Calculated properties

Within DFT (PBEsol), GeSiCSn (Pmm2) is found to have an E<sub>form</sub> of 0.47 eV atom⁻¹.